DFT results

[RPBE on r2SCAN geometries] Rh atom dissolved interstitially in amorphous Ti37Al27C36, initial guess: largest voids, structure relaxed, mean across sites (remark: the same calculation in r2SCAN missed its lab check; a learned potential made the glass; other atoms move most in some hops; some hops don't start from their lowest state; single hops understate the barrier to diffusion): transition-state solution energy for the easiest hop, relative to bulk rhodium = -0.55 eV
[r2SCAN] B atom dissolved interstitially in amorphous Ta36Si14N50, initial guess: largest voids, structure relaxed, mean across sites (remark: this method missed its lab check; a learned potential made the glass; the glass settled further at some sites; an estimate, as the glass settled further at some sites; single hops understate the barrier to diffusion): transition-state solution energy for the easiest hop, relative to bulk boron = 1.42 eV
[r2SCAN] Ta atom dissolved interstitially in amorphous MoN, initial guess: largest voids, structure relaxed, mean across sites (remark: this method missed its lab check; a learned potential made the glass; some hops end in hardly any well; an estimate, as the glass settled further at some sites; other atoms move most in some hops; single hops understate the barrier to diffusion): transition-state solution energy for the easiest hop, relative to bulk tantalum = 0.58 eV